DD-RSH-CAM gives Sr_Ag in AgCuGa2Te2Se2 (C2) a transition level above valence band (+1/0) of 1.53 eV and a transition level below conduction band (+1/0) of 0.00 eV.